Calculated properties

ordered HfTaSeTe2.5S0.5 (space group Cm) / r²SCAN (remark: doubtful: it includes the strain energy of another functional's geometry) / heat of formation: -0.90 eV/atom
MnRh6Pt (space group Pmmm), neutral interstitial H atom (H_i), 32 atoms/cell / GGA-PBEsol / N(E) within ~0.4 eV of E_F: 1.275 states/eV per atom / DOS spin polarization near E_F: 0.02 % / total spin moment per cell: 0.465 μ_B / largest local spin magnetic moment μ_spin: 2.808 μ_B
ordered La2CoSi1.5Ge0.5 (space group Cm) / GGA-PBEsol / N(E) within ~0.4 eV of E_F: 0.842 states/eV per atom / energy relative to the composition-weighted average of La2CoGe2 and La2CoSi2 in their C2/m forms: 8.935 meV atom⁻¹
U2O2Cl5 (space group Cmmm) / rMS-RPBEl / heat of formation: -1.99 eV/atom; vs measured: U2O2Cl5 (phase not stated): formation enthalpy -2197.4 kJ/mol (single crystal, 298.15 K, solution calorimetry)
MgRu2Sn2 (space group P4/mbm), (100) surface, 7.4 Å film / GGA-PBEsol / computed band gap E_g: 0.00 eV
V3AgS6 (space group R-3) / GGA-PBEsol (remark: without LO-TO splitting) / maximum zone-center phonon frequency (no LO-TO splitting): 460 cm^-1
PdAuAl4, thin (101)-oriented layer, t_film ≈ 14 Å, surface ∥ parent {111}_cubic, outermost Al → Sn / optB86b-vdW / N(E) within ~0.2 eV of E_F: 0.455 states/eV per atom
KTlI2 (space group R-3m), Cd substituting for Tl, 1 in 7 / LDA / total spin moment per cell: 1 μ_B / largest local spin magnetic moment μ_spin: 0.636 μ_B